Formula & Space group & System & Method & Remark & Result \\
\hline
CdY₂Ge₂ & P4/mbm & Au_Cd defect, substitution level 1/6 & HSE06 & - & density of states within about 0.4 eV of the Fermi level 0.260 states/eV per atom \\
Cr₃Zr₂Si & P6₃/mmc & Ti_Cr defect, substitution level 1/18 & PBEsol & - & density of states within about 0.4 eV of the Fermi level 0.949 states/eV per atom \\
Nb₃Sr₄LiO₁₂ & Im3̄m & - & HSE06 & - & formation energy -2.96 eV/atom \\
CaCuPtGe2 & I-4m2 & (100) surface, 8.4 Å film & PBEsol & - & surface energy 1.05 J/m2 \\
Cd₂BeSeTe₂ & I4̄m2 & (100)-oriented surface, 10.6 Å thick film & MS0 & - & ionization energy 5.24 eV \\
Co₄La₂SrBaO₁₀ & I4/mmm & - & PBEsol & - & net magnetic moment 0.39 μB/atom \\
WRbCl₆ & R3̄m & substitutional vanadium on the tungsten site, substitution level 1/4 & r2SCAN+rVV10 & doubtful: the cells may be in different spin or electronic states, so their differences needn't come from the stated change & density of states within about 0.4 eV of the Fermi level 0.280 states/eV per atom \\
Au₂Pd₅Sb & I4/mmm & (100)-oriented surface, 4.1 Å thick film & PBEsol & - & theoretical band gap 0.00 eV \\